DFT results

1. α-cristobalite SiO2(101) with 4.9 single silanols per nm², N atom (in C10H31N5Ta; bonded to 2 C and Ta; one of 4 alike) of reacted Ta(NMe2)5 (turned into C10H31N5Ta (with H from the slab, on O)), coverage 0.61 per nm²: PBEsol ΔSCF on r²SCAN+rVV10 geometries (remark: not checked against measurements; other products may be lower) core-level N 1s binding-energy shift (relative to N bonded to 2 C and Ta in gaseous Ta(NMe2)5, a mean over 5 such atoms) 0.30 eV